With HSE06 on r²SCAN geometries, we obtain for an O atom (neighbours Ga at 1.85 Å (which has 4 O), In at 2.08 Å (5 O), In at 2.31 Å (5 O); 2.19 Å from the defect) at an O vacancy (charge +2; the missing O was bonded to 2 In and 2 Ga; nearest metals In at 2.1 Å, Ga at 2.2 Å, In at 2.2 Å, Ga at 2.5 Å and Ga at 3.7 Å) in amorphous In-Ga-O with In:Ga = 2:1 (remark: such values missed their lab check; a learned potential made the glass) a nuclear quadrupole coupling constant C_Q of ¹⁷O of 5.62 MHz and a η (EFG) of 0.69.
With r2SCAN meta-GGA, we obtain for an O atom (bonded to 3 Ga; 2.99 Å from the defect) at an O vacancy holding two H (charge +2; as one H on metal and a hydroxyl; the missing O was bonded to 3 Ga; nearest metals Ga at 1.8 Å, Ga at 1.8 Å, Ga at 2.5 Å, Ga at 3.3 Å and Ga at 3.4 Å) in amorphous Ga-Zn-O with Ga:Zn = 5:1 (remark: such values missed their lab check; a learned potential made the glass) a nuclear quadrupole coupling constant C_Q of ¹⁷O of 6.18 MHz and a η (EFG) of 0.47.
With HSE06 on r²SCAN geometries, we obtain for an O atom (bonded to 4 In; 2.88 Å from the defect) at interstitial H (charge -1; as H on metal; nearest metals Zn at 1.9 Å, In at 2.0 Å, Zn at 2.1 Å, Zn at 2.8 Å and In at 3.3 Å) in amorphous In-Zn-O with In:Zn = 2:1 (remark: such values missed their lab check; a learned potential made the glass; usually not the lowest form at this charge) a nuclear quadrupole coupling constant C_Q of ¹⁷O of 2.72 MHz.
Calculations on an O atom (bonded to 1 In and 2 Ga; 3.84 Å from the defect) at an O vacancy holding one H (charge -1; as H on metal; the missing O was bonded to 1 In, 1 Ga and 1 Zn; nearest metals In at 1.7 Å, Ga at 1.8 Å, Ga at 2.7 Å, Ga at 3.1 Å and In at 3.7 Å) in amorphous phase of In-Ga-Zn-O with 3:2:1 cation stoichiometry with HSE06 on r²SCAN geometries (remark: such values missed their lab check; a learned potential made the glass; metals trap two of the electrons, and in HSE06 such forms are almost never as stable as charge +1; includes a lasting rearrangement of the glass) yield a nuclear quadrupole coupling constant C_Q of ¹⁷O of 6.22 MHz.
With r2SCAN meta-GGA, we obtain for an O atom (bonded to 2 In, 1 Ga and 1 Zn; 2.45 Å from the defect) at an O vacancy with one H 2.6 Å away (charge -1; as H on metal; the missing O was bonded to 3 In; the metals nearest to the vacant site are In at 1.5 Å, In at 2.0 Å, In at 2.3 Å, Ga at 3.1 Å and Zn at 3.2 Å) in amorphous In-Ga-Zn oxide (In:Ga:Zn = 2:3:1) (remark: such values missed their lab check; a learned potential made the glass; metals trap two of the electrons, and in HSE06 such forms are almost never as stable as charge +1) a nuclear quadrupole coupling constant C_Q of ¹⁷O of 3.98 MHz and a η (EFG) of 0.63.
Calculations on an O atom (bonded to 1 In, 2 Ga and 1 Zn at 1.97 to 2.31 Å) in amorphous phase of In-Ga-Zn-O with 1:4:1 cation stoichiometry (melt-quench model no. 4, without defects) with LAK on r²SCAN geometries (remark: such values missed their lab check; a learned potential made the glass) yield a nuclear quadrupole coupling constant C_Q of ¹⁷O of 3.09 MHz.
With r²SCAN with semicore states, we obtain for an O atom (bonded to 3 In and 1 Zn at 2.07 to 2.25 Å) in amorphous In-Zn oxide (In:Zn = 5:1) (defect-free, quenched sample 7) (remark: such values missed their lab check; a learned potential made the glass) a nuclear quadrupole coupling constant C_Q of ¹⁷O of 1.54 MHz.
With r2SCAN meta-GGA, we obtain for an O atom (bonded to 2 Ga and 1 Zn; 3.17 Å from the defect) at interstitial H (charge -1; as a hydroxyl; nearest metals Zn at 2.3 Å, Zn at 2.5 Å, Zn at 2.6 Å, Zn at 2.6 Å and Ga at 2.8 Å) in amorphous Ga-Zn-O with Ga:Zn = 1:1 (remark: such values missed their lab check; a learned potential made the glass; metals trap two of the electrons) a nuclear quadrupole coupling constant C_Q of ¹⁷O of 5.70 MHz and a η (EFG) of 0.47.
Calculations on an O atom (bonded to 1 In and 2 Ga; 3.55 Å from the defect) at interstitial H (charge +1; as a hydroxyl; nearest metals Zn at 2.2 Å, Zn at 2.4 Å, In at 2.6 Å, Zn at 2.6 Å and Ga at 2.9 Å) in amorphous phase of In-Ga-Zn-O with 1:3:2 cation stoichiometry with r2SCAN meta-GGA (remark: such values missed their lab check; a learned potential made the glass) yield a nuclear quadrupole coupling constant C_Q of ¹⁷O of 4.84 MHz and a η (EFG) of 0.19.
With r2SCAN meta-GGA, we obtain for an O atom (bonded to 3 In and 1 Ga; 3.55 Å from the defect) at interstitial H (charge +1; as a hydroxyl; nearest metals Ga at 2.3 Å, In at 2.7 Å, Ga at 3.1 Å, In at 3.3 Å and Ga at 3.3 Å) in amorphous In-Ga-O with In:Ga = 1:2 (remark: such values missed their lab check; a learned potential made the glass) a nuclear quadrupole coupling constant C_Q of ¹⁷O of -2.83 MHz and a η (EFG) of 0.69.
With LAK on r²SCAN geometries, we obtain for an O atom (bonded to 1 In and 2 Ga; 3.52 Å from the defect) at interstitial H (charge -1; as H on metal; nearest metals Ga at 1.5 Å, Ga at 2.6 Å, Ga at 2.7 Å, In at 2.8 Å and Ga at 3.1 Å) in amorphous In-Ga-O with In:Ga = 1:5 (remark: such values missed their lab check; a learned potential made the glass; usually not the lowest form at this charge; includes a lasting rearrangement of the glass) a nuclear quadrupole coupling constant C_Q of ¹⁷O of 3.61 MHz.
Calculations on an O atom (bonded to 2 Ga and 1 Zn; 3.73 Å from the defect) at interstitial H (charge -1; as a hydroxyl; nearest metals Ga at 2.4 Å, Ga at 2.4 Å, In at 2.8 Å, Ga at 2.9 Å and Ga at 3.0 Å) in amorphous In-Ga-Zn oxide (In:Ga:Zn = 1:2:1) with HSE06 on r²SCAN geometries (remark: such values missed their lab check; a learned potential made the glass; it may ionize in a larger cell; metals trap two of the electrons, and in HSE06 such forms are almost never as stable as charge +1; includes a lasting rearrangement of the glass) yield a nuclear quadrupole coupling constant C_Q of ¹⁷O of 5.47 MHz.